* Zr2Rh3Si4 (Cmce): DFT (r2SCAN) absorptive part ε2 of the interband dielectric function averaged from 800 to 2500 nm 32
* C₁₂H₈MnN₄S₂ (C2/c, #15): r2SCAN+rVV10 Bader partial charge averaged over Mn sites 1.49 e, Bader partial charge averaged over C sites 0.26 e, Bader partial charge averaged over N sites -1.42 e, Bader partial charge averaged over H sites 0.09 e, Bader partial charge averaged over S sites 0.16 e